DFT results

S at the (21-31) twin boundary in hcp Ru, substituting for Ru 0.9 Å from the boundary plane, one solute atom per 0.93 nm²
functional: r2SCAN
remark: this method missed its lab check
segregation energy from a substitutional site in bulk Ru (negative if bound): -2.18 eV

Pd at the Ru(0001)/β-Si<sub>3</sub>N<sub>4</sub>(0001) coincidence interface, one solute atom per 1.58 nm², matched at 25:3 surface cells, rotated by 30°, Si3N4 strained by 2.6% and 2.6%
functional: r2SCAN
remark: not checked against measurements; an idealized interface, with no sites tried inside the Si3N4
segregation energy from a substitutional site in bulk Ru (negative if bound) (most stable site): -0.87 eV